Calculated properties

Calculations on 1T-HfSe2 (P-3m1) (-3% biaxial strain in the (0001) plane) with rev-vdW-DF2 yield a frequency of the lowest Γ-point optical mode (negative values denote imaginary frequencies) of 94.83 cm-1.
Calculations on MgZnO₂ (Pmn2₁, #31) (under uniaxial strain of -1.6% in the [001] direction) with rigid-ion Morse (force field) yield a frequency of the lowest Γ-point optical mode (negative values denote imaginary frequencies) of 69.60 cm-1.
With GGA-PBEsol, we obtain for ZrSi (Cmmm) a frequency of the lowest Γ-point optical mode (negative values denote imaginary frequencies) of 111.0 cm-1.
Calculations on Cu₇Zn (P2/m, #10) with GFN1-xTB (tight binding) yield a frequency of the lowest Γ-point optical mode (negative values denote imaginary frequencies) of -27.32 cm-1.
With GGA-PBEsol, we obtain for gallium(III) sulfide (R-3c, #167) a frequency of the lowest Γ-point optical mode (negative values denote imaginary frequencies) of 82.23 cm-1.
Calculations on IrPtSi2 (Pmm2) with GGA-PBE yield a frequency of the lowest Γ-point optical mode (negative values denote imaginary frequencies) of 95.03 cm-1.
With PET-MAD-S 1.6+D3(BJ) (machine-learned potential), we obtain for In₂AlP₂As (Cm, #8) a frequency of the lowest Γ-point optical mode (negative values denote imaginary frequencies) of 64.83 cm-1.
Calculations on wurtzite indium nitride (-3.6% equibiaxial strain in (11-20)) with GGA-PBEsol yield a frequency of the lowest Γ-point optical mode (negative values denote imaginary frequencies) of 80.30 cm-1.
Calculations on HgZnS₂ (R3m, #160) with DFT-LDA yield a frequency of the lowest Γ-point optical mode (negative values denote imaginary frequencies) of 35.57 cm-1.
Calculations on cubic perovskite PbMoO₃ (Pm-3m, #221) (4 GPa) with GGA-PBEsol yield a frequency of the lowest Γ-point optical mode (negative values denote imaginary frequencies) of 57.65 cm-1.
Calculations on SnSi₉ (I-4m2, #119) with PET-OMAD-S (machine-learned potential) yield a frequency of the lowest Γ-point optical mode (negative values denote imaginary frequencies) of 60.44 cm-1.
Calculations on AgLiBeS₂ (I-4m2, #119) with SevenNet-0 (machine-learned potential) yield a frequency of the lowest Γ-point optical mode (negative values denote imaginary frequencies) of -76.44 cm-1.
With PET-OMAD-S (machine-learned potential), we obtain for YSc3Sb4 (R-3m) a frequency of the lowest Γ-point optical mode (negative values denote imaginary frequencies) of 71.44 cm-1.
With MACE-MPA-0 (machine-learned potential), we obtain for LiAuS (Fddd) a frequency of the lowest Γ-point optical mode (negative values denote imaginary frequencies) of 22.57 cm-1.
With GGA-PBE, we obtain for CuZn2InSe4 (I-42m) (at 0.5 GPa) a frequency of the lowest Γ-point optical mode (negative values denote imaginary frequencies) of 61.76 cm-1.
Calculations on rock-salt zirconium nitride (+3% strain along the [111] axis, no transverse cell relaxation) with GGA-PBEsol yield a frequency of the lowest Γ-point optical mode (negative values denote imaginary frequencies) of 467.7 cm-1.
Calculations on Zn₂SeTe (P-4m2, #115) (+2% strain along the [110] axis, no transverse cell relaxation) with Stillinger-Weber (force field) yield a frequency of the lowest Γ-point optical mode (negative values denote imaginary frequencies) of 107.2 cm-1.
Calculations on tetragonal YOCl (P4/nmm) (+3% biaxial strain in the (001) plane, other dimensions held) with GGA-PBEsol yield a frequency of the lowest Γ-point optical mode (negative values denote imaginary frequencies) of 60.10 cm-1, an average electronic part of the relative permittivity of 4.341, a mean long-wavelength refractive index of 2.084 and an optical anisotropy Δn (n_e − n_o) of -0.072.
Calculations on CuAu-ordered CuInTe2 (P-4m2) with rev-vdW-DF2 yield a frequency of the lowest Γ-point optical mode (negative values denote imaginary frequencies) of 40.01 cm-1.
With SevenNet-l3i5+D3(BJ) (machine-learned potential), we obtain for Ta₃Nb₃Br₁₆ (Cm, #8) a frequency of the lowest Γ-point optical mode (negative values denote imaginary frequencies) of 17.21 cm-1.
With PET-OMAD-S (machine-learned potential), we obtain for HfTi₇N₈ (P2/m, #10) a frequency of the lowest Γ-point optical mode (negative values denote imaginary frequencies) of 131.7 cm-1.
With r²SCAN, we obtain for a sheet of InGaS₂ (strained +0.5% along both in-plane axes) a frequency of the lowest Γ-point optical mode (negative values denote imaginary frequencies) of 56.48 cm-1.
Calculations on Mg₂PbSn₂S₅ (I4/mmm, #139) with PET-OMat-S (machine-learned potential) yield a frequency of the lowest Γ-point optical mode (negative values denote imaginary frequencies) of -103.8 cm-1.
With PET-MAD-S 1.6+D3(BJ) (machine-learned potential), we obtain for MgZn₆Se₇ (R3m, #160) a frequency of the lowest Γ-point optical mode (negative values denote imaginary frequencies) of 26.88 cm-1.